First-principles data

With rev-vdW-DF2, we obtain for the band of the scissor of SiH2 bonded to N and O (one mode per cell) at the reacting site after the step O-SiMe3* + SiH2(NEt2)2 → O-SiH2(NEt2)* + SiMe3(NEt2) (earlier: SiMe3(NMe2) binds at O-H and loses NMe2 as HNMe2) on (101) surface of α-cristobalite SiO₂ with 4.9 Q³ silanols/nm² (1.6 nm² per periodic cell) (remark: not checked against measurements; the product may have lower forms) a per-cell infrared absorption intensity for light polarized normal to the surface of 2.0 km/mol.